La3Cs3Te2S4 in P1, #1
functional: HSE06 hybrid DFT
remark: doubtful: it includes the strain energy of another functional's geometry
mixing energy relative to CsLaTe2 and CsLaS2 in the R3m structure: 27.47 meV per atom

La3Cs3Te5S in Cm, #8
functional: vdW-DF
remark: doubtful: it includes the strain energy of another functional's geometry
mixing energy relative to CsLaTe2 and CsLaS2 in the R3m structure: 10.08 meV per atom